When a free-standing (100) film of 6 cation layers cut from θ (C2/m) Al2O3 (indexed on a 11.8 × 2.9 × 5.6 Å cell, 2×1 cell, with 2 HF taken up on each face per 33 Å² cell) is calculated with one-shot HSE06 on r²SCAN+rVV10 orbitals and geometries (remark: not checked against measurements), the surface energy (mean of both faces, relative to the crystal and free HF at 0 K) is -0.36 J/m^2, the energy relative to bulk corundum (α phase, R3̄c) and isolated HF at 0 K is -15.3 meV per cation, the energy of the crystal that it was cut from relative to the bulk α (corundum, R-3c) phase is 45.1 meV per cation and the energy of adsorption on the initially bare film, per HF (negative when energetically favoured) is -1.049 eV.
When nitrogen in an interstitial position (Nᵢ) in body-centered cubic molybdenum (minimum-energy geometry along the jump path) is calculated with RPBE (remark: the same calculation in PBEsol missed its lab check), the V_rel is 8.0 Å3.
We ran r²SCAN+rVV10 on the band of the Si-H stretch of SiH bonded to three Si (2 modes per cell) at the reacting site before the step SiH3Cl(g) → SiH3* + Cl* (at two bonded surface atoms (bare Si and bare Si)) on Si(110) with adsorbed H covering the rest of the surface (cell area 1.3 nm²) and found that its lower end of the band's harmonic frequency range is 2140 cm-1 and its max. harmonic freq. in the band is 2155 cm-1.
We ran HSE06 ΔSCF on a Si atom (bonded to 4 O at 1.57 to 1.66 Å; bonded to the added O; 3.2 Å into the amorphous SiO2 from the interface) at a Si dangling bond (backed by three O) with added O (charge -1; 3.0 Å into the amorphous SiO2 from the interface) in a stack of SiO₂ layer on the (001) surface of silicon (remark: atoms' shifts narrowly missed their lab check; one small model of the interface; a bond of the stack has broken; the frozen core made Si's shifts 12% too large in test molecules; includes this model's interface dipole) and found that its Si 2p CLS vs. the average BE inside defect-free Si is 2.50 eV.
When Pca2₁ ZrO₂ with Y on 6.25% and Nb on 6.25% of the cation sites (cell relaxed to zero stress, single Zr₂₈Y₂Nb₂O₆₄ SQS, all units switched together via the tetragonal structure) is calculated with r²SCAN+rVV10 (remark: this method missed its lab check; probably an upper bound; real films switch at far lower fields), the intrinsic coercive field from the maximum slope of the switching path, forward is 8.6 MV/cm and the intrinsic Ec from the steepest slope of the path (backward) is 8.8 MV/cm.
When Sn-doped rutile TiO₂ (1 Sn replacing Ti in 8 formula units) (C2/m film in (001) orientation, strained 0% along both in-plane directions) is calculated with DFT (LDA) (remark: not checked against measurements), the strain energy with respect to the stress-free structure is 0.0 meV per formula unit and the average in-plane stress (tensile positive) is 0.0 GPa.
We ran ωB97X-D3(BJ) on gaseous SnHBr⁻ (doublet, anion of: bromohydridotin) and found that its internuclear separation R(Sn–H) is 1.791 Å, its internuclear separation R(Sn–Br) is 2.659 Å and its bond angle ∠(Br–Sn–H) is 92 deg.
When the gas-phase dissociation SiMe(OMe) → SiMe + OCH3 is calculated with ωB97M-V//ωB97X-D3(BJ) (remark: not checked against measurements), the 0 K bond dissociation energy is 4.74 eV.
We ran rev-vdW-DF2 on the reaction Al(CH3CH(CH2)CH3)(iPr-amd)* → Al(CH3CH(CH2)CH3)* + iPr-amd* on Al/Co-terminated CoAl(110) (iPr-amd: N,N'-diisopropylacetamidinate) (remark: this method missed its lab check) and found that its activation energy from the adsorbed reactant is 0.55 eV.
We ran ωB97X-D3(BJ) on the gas-phase reaction Hf(CH3)2Cp2 + C6H5OH → Hf(OC6H5)(CH3)2Cp + CpH (second reactant: a molecular model of a phenolic hydroxyl; surface modeled: an oxidised carbon mask, or a resist) and found that its r_Hf–O (new bond in product 1) is 1.95 Å, its Hf–O Mayer bond order in the first product (new bond) is 0.98, its Hirshfeld partial charge on the Hf atom of the first product is 0.68 e, its d(H–C) of the new bond in the second product is 1.11 Å and its second-product Mayer bond order for the newly created H–C bond is 0.92.
When gaseous TiOI⁻ (triplet, anion of: iodooxotitanium) is calculated with ωB97X-D3(BJ), the harmonic frequency 1 of 3 (lowest to highest) is 112 cm-1, the harmonic frequency 2 of 3 (lowest to highest) is 221 cm-1 and the harmonic frequency 3 of 3 (lowest to highest) is 983 cm-1.
When hexagonal AlN (layered, sheets fixed flat) with an average In cation-site occupancy of 16.7% and the dopants limited to every second layer perpendicular to c (unstrained Al₄₀In₈N₄₈ supercell) is calculated with r²SCAN+rVV10, the Al effective coordination number is 4.4, the mean bond length around Al is 1.962 Å, the In effective coordination number is 4.8, the mean bond length around In is 2.115 Å, the N effective coordination number is 4.4 and the mean bond length around N is 1.981 Å.
We ran HSE06 (partly with r²SCAN force constants) + T-matrix and Boltzmann transport on antimony on the carbon site (SbC) in 3C-carborundum (F4̄3m, cubic) (defect charge +1, concentration 1e20 cm⁻³, carrier-phonon scattering not included) (remark: the same calculation in r2SCAN missed its lab check on dopants that give free carriers; the defect's scattering is probably a little low; may not be converged in the phonon mesh) and found that its κph at T = 200 K is 233 W/m-K, its κph at T = 400 K is 153 W/m-K and its κph at T = 600 K is 115 W/m-K.
We ran r²SCAN+rVV10 on polar Pca2₁ ZrO₂ containing Mg on 3.12% of cation sites together with compensating O-site vacancies on 1.56% of O sites (lattice-matched to the polar phase's (001) plane under -3% biaxial strain, own minimum-energy orientation, cation disorder from a single Zr₃₁MgO₆₃ SQS) (remark: not checked against measurements) and found that its ΔE relative to the polar Pca2_1 film is -60.6 meV per formula unit.
When Zn,O-codoped wurtzite AlN with 8.33% of the cation sites occupied by Zn and 8.33% of the anion sites by O (cell and ions relaxed to zero stress, single Al₄₄Zn₄N₄₄O₄ SQS cell) is calculated with r²SCAN+rVV10, the O effective coordination number is 3.4 and the mean bond length around O is 1.901 Å.
When thermal ALD of NbSi2 on Si-terminated NbSi2(10-12) from Nb(CH3)3Cl2, then SiH4, then H2 (doses: 10 Pa for 2 s then 100 Pa for 10 s then 100 Pa for 10 s, with 5 s purges) is calculated with a mean-field microkinetic model on RPBE//rev-vdW-DF2 (worse than guessing on published processes) (remark: this model missed its lab check; the model has no sink for the precursor's carbon, so any that stays limits growth; some by-products' volatility is assumed; saturation is unsure, as dense layers rebuild the surface; no growth of NbSi2; that may be false, as this functional puts deposition too far uphill), the net growth per cycle of niobium at a deposition temperature of 100 °C is 0.00 atoms/nm², the net growth per cycle of silicon at a deposition temperature of 100 °C is 0.00 atoms/nm², the net growth per cycle of niobium at a deposition temperature of 200 °C is 0.00 atoms/nm², the net growth per cycle of silicon at a deposition temperature of 200 °C is 0.00 atoms/nm², the net growth per cycle of niobium at a deposition temperature of 300 °C is 0.00 atoms/nm² and the net growth per cycle of silicon at a deposition temperature of 300 °C is 0.00 atoms/nm².
We ran ωB97M-V//r²SCAN+rVV10 on the reaction Ru(chd)(CO)3 → Ru(chd)(CO)2* + CO (Ru(chd)(CO)3 = tricarbonyl(1,3-cyclohexadiene)ruthenium) at a full inhibitor layer of bis(dimethylamino)dimethylsilane (bound by SiMe2(NMe2)2 + H* → SiC4H12N* + C2H7N; 2.1 per nm²), less one molecule per cell, on amorphous SiO₂ film surface with an areal OH density of 4.1/nm² (1.45 nm² supercell) (remark: not checked against measurements; one patch of a glass that a learned potential made; the reference layer relaxed to a lower form; the slab has a lower form) and found that its apparent activation energy relative to the separated reactants is 0.65 eV, its ETS − EIS, with the adsorbed state as initial state (IS) is 1.42 eV, its ΔE‡ shift of the TS level by the inhibitor (inhibited − uninhibited, best site on each) is 0.05 eV, its ΔEr for forming the adsorbed products from the non-interacting reactants is 0.33 eV and its overall reaction energy, separated reactants to separated products is 0.58 eV.
We ran r²SCAN + transition-state theory with r²SCAN vibrations on Al_Pt–V_Pt defect complex in AlPt (P2₁3, cubic) (remark: this method missed its lab check on diffusion in compounds) and found that its log10 of the defect diffusion coefficient in cm²/s at 300 °C is -24.1.
When the fourth transition state in the aqueous cleavage of the Ti-O bond of Ti(OH)3-OSi(OH)3 (a cluster model of a silicate of Ti) by HF2⁻ (3 further explicit waters, etchant at 1 mol/L, a path on which the metal first binds the new group; at this point: Ti-O breaks) is calculated with ωB97M-V/SMD//B3LYP-D4, the partial charge on the central Ti from IAO population analysis is 1.44 e and the net atomic charge of the leaving O from IAO population analysis is -0.92 e.
We ran r²SCAN+rVV10 on one H2 molecule in amorphous ZrO2 (at one cell's bottleneck, centred 1.32 Å from the nearest atom of the undisturbed glass, closest contact H to O 1.65 Å, at the transition state) (remark: a learned potential made the glass; bonds of the glass change; for the intact gas, which may also react with the glass; the gas reacts beyond the saddle; a lower path may be missing) and found that its net Bader charge on the molecule is -0.04 e, its bond length r of the molecule is 0.781 Å, its largest single-atom displacement of the glass network is 1.34 Å and its ΔE_strain of the amorphous host is 1.58 eV.
We ran r²SCAN+rVV10 on a C atom (in CF; bonded to F, and to N and Al of the surface) of reacted CF2 (split into CF (on Al and N) and F (on Al)) on bare (101̄0) face of AlN (surface coverage 1.08 nm⁻²) (remark: other products may be lower) and found that its d_C-F is 1.37 Å, its length of the C-N bond to the substrate is 1.28 Å, its length of the C-Al bond to the substrate is 2.02 Å and its Δz above the uppermost heavy atom of the adsorbate-free surface is 0.9 Å.
When a single gas-phase pair of neutral F and Mo atoms (in the lowest electronic state located) is calculated with scalar-relativistic r²SCAN, the E(HOMO) at a distance of 1.1 Å is -3.88 eV, the E(HOMO) at a distance of 1.2 Å is -4.01 eV, the E(HOMO) at a distance of 1.3 Å is -4.12 eV, the E(HOMO) at a distance of 1.4 Å is -3.47 eV, the E(HOMO) at a distance of 1.5 Å is -3.83 eV and the E(HOMO) at a distance of 1.6 Å is -4.21 eV.
We ran ωB97X-D3(BJ) on gaseous TiCl(OMe)3⁻ (doublet, anion of: chlorotrimethoxotitanium) and found that its internuclear separation R(Ti–Cl) is 2.380 Å, its shortest Ti–O bond length (central atom to ligand) is 1.881 Å, its maximum centre-to-ligand Ti–O distance is 1.907 Å, its minimum Cl-Ti-O angle is 105 deg, its largest Cl–Ti–O bond angle is 109 deg and its narrowest O–Ti–O angle is 107 deg.
We ran DFT-PBEsol on LaPt4In (F-43m) (r2SCAN structure) and found that its average Fermi velocity is 3.94 ×10⁵ m/s.